Calculated properties

A defect pair of substitutional Hf on the La site and substitutional Hf on the La site (Hf<sub>La</sub>–Hf<sub>La</sub>) in A-type lanthanum oxide (charge +1, spin 1/2, about C1 symmetry, nucleus: La with 7 O at 2.38 to 2.73 Å, 3.99 Å from the atom with the most spin) was studied in HSE (remark: this charge is never the stable one; the isotropic part lacks core polarization), where its ¹³⁹La Fermi contact hyperfine coupling equals 22.9 MHz and its ¹³⁹La dipolar hyperfine term A<sub>dip</sub> (A∥ = A<sub>iso</sub> + 2A_dip) equals -0.49 MHz.